Compound  Functional  Remark  Migration barrier of the Ag vacancy (along [1-20]) [eV]  Migration barrier of the Ag self-interstitial (along [1-20]) [eV]
self-diffusion of Ag along the fcc Ag Σ5 (210)[001] symmetric tilt grain boundary  RPBE  the same calculation in r2SCAN missed its lab check; may depend on the cell's width  0.30  0.34